Simulation summary

Formula	Space group	Case	measured	Functional	Remark	Result
BaPt₃Cu₂	P6/mmm	uniaxial strain ∥ [0001]: +2.4%, transverse dimensions constant	-	mBEEF	-	density of states within about 0.2 eV of the Fermi level 0.443 states/eV per atom
Ba₃SiAlSn₂	Imm2	-	-	PBEsol	-	density of states within about 0.2 eV of the Fermi level 0.528 states/eV per atom; shear modulus (Hill average) 20.85 GPa; Young's modulus (Hill average) 52.35 GPa; Poisson's ratio (Hill average) 0.256; longitudinal speed of sound in a polycrystal 3.546 km/s; transverse speed of sound in a polycrystal 2.032 km/s
RuNiCo₄	C2/m	constrained to the RuIrCo₄ lattice	-	HSE06	-	density of states within about 0.2 eV of the Fermi level 0.323 states/eV per atom; spin polarisation near the Fermi level -35.96 %; largest spin moment on one atom 2.291 μB
KAgCl3	R-3c	+1.6% biaxial strain in the (0001) plane, other dimensions held	-	r2SCAN	-	density of states within about 0.2 eV of the Fermi level 0.278 states/eV per atom; energy relative to the unstrained cell 2.870 meV/atom; mean in-plane stress, positive in tension 1.277 GPa
ScNbMnFe	P42/mmc	+4.5% biaxial strain in the (001) plane, other dimensions held	-	PBEsol	-	density of states within about 0.2 eV of the Fermi level 0.950 states/eV per atom; spin polarisation near the Fermi level -61.23 %; largest spin moment on one atom 0.705 μB; energy relative to the unstrained cell 66.66 meV/atom; mean in-plane stress, positive in tension 15.23 GPa
Ta₂Re	I4/mmm	-	-	HSE12	-	density of states within about 0.2 eV of the Fermi level 0.244 states/eV per atom; mean Fermi velocity 9.074 10⁵ m/s; shear modulus (Hill average) 156.4 GPa; Young's modulus (Hill average) 394.0 GPa; elastic constant C11 522.0 GPa; elastic constant C12 157.1 GPa
TiNi₂Pt	P4/mmm	(001) in-plane biaxial strain of -1.5%	-	r2SCAN	doubtful: the average over energy may be far from the value at the Fermi level itself, and can even change the other way	density of states within about 0.2 eV of the Fermi level 0.237 states/eV per atom
LaZrAgN	Cmcm	+2% biaxial strain in the (100) plane	-	vdW-DF-C09	-	density of states within about 0.2 eV of the Fermi level 0.627 states/eV per atom
FeB	P-6m2	-	-	mTASK	-	density of states within about 0.2 eV of the Fermi level 0.378 states/eV per atom; mean Fermi velocity 4.183 10⁵ m/s
NiWSb2	P63/mmc	-	-	optB86b-vdW	-	density of states within about 0.2 eV of the Fermi level 0.434 states/eV per atom
Cr3C2	P4/mbm	+1% biaxial strain in the (110) plane	-	PBEsol	-	density of states within about 0.2 eV of the Fermi level 0.940 states/eV per atom; energy relative to the unstrained cell 2.736 meV/atom; mean in-plane stress, positive in tension 5.402 GPa
TiPt₂Al₄	R3̄m	-	-	rSCAN	-	density of states within about 0.2 eV of the Fermi level 0.507 states/eV per atom; spin polarisation near the Fermi level 62.48 %; largest spin moment on one atom 0.789 μB
Mn₂NiSn₃	Cmmm	-	-	PBEsol+SOC	-	density of states within about 0.2 eV of the Fermi level 0.903 states/eV per atom; largest spin moment on one atom 2.677 μB; largest orbital moment on one atom, in size 0.044 μB
FeRh₃Al₂	P4/mmm	(001) in-plane biaxial strain of -2.4%	-	LDA	-	density of states within about 0.2 eV of the Fermi level 0.515 states/eV per atom; spin polarisation near the Fermi level -48.09 %; largest spin moment on one atom 2.905 μB; orbital moment of the most magnetic element 0.071 μB; energy relative to the unstrained cell 12.78 meV/atom; mean in-plane stress, positive in tension -6.130 GPa
D03 Fe₃Al	-	uniaxial strain ∥ [110]: +1.5%, transverse dimensions constant	unstrained Fe3Al (ordered bcc, Fm-3m): ordered moment = 2.14 μB (for Fe, Fe site with eight Fe neighbours)	HSE06	-	density of states within about 0.2 eV of the Fermi level 0.374 states/eV per atom; spin polarisation near the Fermi level -36.70 %; largest spin moment on one atom 2.919 μB
BaAgGa3	I4mm	+3.38% shear strain between [001] and [100]	-	TM	-	density of states within about 0.2 eV of the Fermi level 0.422 states/eV per atom; energy relative to the unstrained cell 3.698 meV/atom; shear stress 1.426 GPa
Zr2Au4Ag3	C2/m	-	-	r2SCAN+SOC	-	density of states within about 0.2 eV of the Fermi level 0.393 states/eV per atom
MoCo₄Al₅	P4/mmm	(001) in-plane biaxial strain of +2.4%	-	r2SCAN+SOC	-	density of states within about 0.2 eV of the Fermi level 0.637 states/eV per atom; mean in-plane stress, positive in tension 7.471 GPa
GeTiS₂Te₂	P3̄m1	-	-	rev-vdW-DF2	-	density of states within about 0.2 eV of the Fermi level 0.364 states/eV per atom
Lu₃RuGa₂Zn₃	P6̄2m	-	-	HSE06	-	density of states within about 0.2 eV of the Fermi level 0.685 states/eV per atom; shear modulus (Hill average) 35.28 GPa; Young's modulus (Hill average) 92.55 GPa; elastic constant C11 123.9 GPa; elastic constant C12 54.57 GPa; elastic constant C13 70.27 GPa
Ca2Rh3Pt	R-3m	at 2.5 GPa	-	optB88-vdW	-	density of states within about 0.2 eV of the Fermi level 0.796 states/eV per atom
Ni2Se3	R-3m	-	-	r2SCAN+rVV10	-	density of states within about 0.2 eV of the Fermi level 0.601 states/eV per atom
Ni3Se4	R-3m	-	-	TM	-	density of states within about 0.2 eV of the Fermi level 0.414 states/eV per atom
Ta₂CoAg	Pmm2	-	-	r2SCAN	-	density of states within about 0.2 eV of the Fermi level 0.648 states/eV per atom; mean Fermi velocity 4.323 10⁵ m/s; spin polarisation near the Fermi level 4.24 %; largest spin moment on one atom 1.657 μB
Ta₅Mn₄Ni	P4/mmm	P = 16 GPa	-	LDA	-	density of states within about 0.2 eV of the Fermi level 0.559 states/eV per atom
RhNiCu₃Al₅	P4mm	(100) in-plane biaxial strain of +2%	-	HSEsol	-	density of states within about 0.2 eV of the Fermi level 0.205 states/eV per atom; energy relative to the unstrained cell 3.376 meV/atom; mean in-plane stress, positive in tension 2.741 GPa
ZrTa₃Pt₂Ge₄	Cm	-	-	LDA	-	density of states within about 0.2 eV of the Fermi level 0.381 states/eV per atom
LaLu₂Co₂B₂O₃	I4/mmm	constrained to the LaY₂Co₂B₂O₃ lattice	-	SOGGA	-	density of states within about 0.2 eV of the Fermi level 0.289 states/eV per atom
Ru2Al3	I4/mmm	+1.5% uniaxial strain along [100], other dimensions held	-	PBEsol	doubtful: the average over energy may be far from the value at the Fermi level itself, and can even change the other way	density of states within about 0.2 eV of the Fermi level 0.264 states/eV per atom
TiOBr	Pmmn	-	-	BEEF-vdW	-	density of states within about 0.2 eV of the Fermi level 0.641 states/eV per atom
HfFePb₂O₆	Fm3̄m	-	-	r2SCAN	-	density of states within about 0.2 eV of the Fermi level 0.149 states/eV per atom; spin polarisation near the Fermi level 99.99 %; largest spin moment on one atom 3.479 μB
Zn₄Sb₂S	I4/mmm	-	-	r2SCAN+SOC	-	density of states within about 0.2 eV of the Fermi level 0.341 states/eV per atom